Simulation summary

Calculations on Ba2SBr2 [R-3m] (on the lattice of Pb2SBr2) with rev-vdW-DF2 yield a compression modulus of 50 GPa.